First-principles data

β′-As2Te3 [P21/m, monoclinic], H in an interstitial position | r2SCAN+rVV10, against HSE06's band edges | distance of the deepest charge transition level from the closer band edge 0.29 eV | donor ionization energy 0.33 eV | E_A − E_V 0.29 eV | H⁺ interstitial formation energy at the valence band edge 1.11 eV
hexagonal Ca10V6O25 [P-6, hexagonal], Na on the Ca site | r2SCAN, against HSE06's band edges | distance of the deepest charge transition level from the closer band edge 1.52 eV | E_A − E_V of the dopant 1.52 eV
BaSnO2 [P21/c], In on Sn's site | r2SCAN, against HSE06's band edges | distance of the deepest charge transition level from the closer band edge 0.92 eV | E_A − E_V 0.92 eV | defect capture barrier E_b (classical) 0.17 eV | acceptor PL peak energy 0.67 eV
Sr3B2N4 [Fd-3m], Na on Sr's site | r2SCAN, against HSE06's band edges | distance of the deepest charge transition level from the closer band edge 0.44 eV | E_A − E_V of the dopant 0.44 eV
MgCdSn2As4 [I-4], interstitial H | a hydrogen-like model (on r2SCAN+rVV10's band mass) (remark: a hydrogen-like estimate) | distance of the deepest charge transition level from the closer band edge 0.01 eV | donor ionization energy 0.01 eV
orthorhombic CsZnI3 [Cmc21, orthorhombic], Te on the I site | r2SCAN+rVV10, against HSE06's band edges | distance of the deepest charge transition level from the closer band edge 1.63 eV | donor ionization energy 3.20 eV | E_A − E_V of the dopant 1.63 eV
tetragonal Lu2O2Se [I4/mmm, tetragonal], N on the O site | r2SCAN+rVV10, against HSE06's band edges | distance of the deepest charge transition level from the closer band edge 0.69 eV | E_A − E_V of the dopant 0.69 eV
triclinic KCuZnTiSe3S [P1, triclinic], P on the S site | r2SCAN, against HSE06's band edges | distance of the deepest charge transition level from the closer band edge 1.25 eV | E_A − E_V 1.25 eV | defect capture barrier E_b (classical) 0.92 eV | acceptor PL peak energy 1.13 eV